DFT results

[DFT-PBEsol] Pt2Cu2TeS3 [I4/mmm]: DOS within ~0.4 eV of EF = 0.514 states/eV per atom
[DFT-PBE] AlGa₅P₂As₄ [Pm], neutral P-on-As antisite defect (P_As) (site 3 of 4), 24-atom simulation cell, with respect to the elemental phases (remark: doubtful: it includes the strain energy of another functional's geometry): E_f = -0.31 eV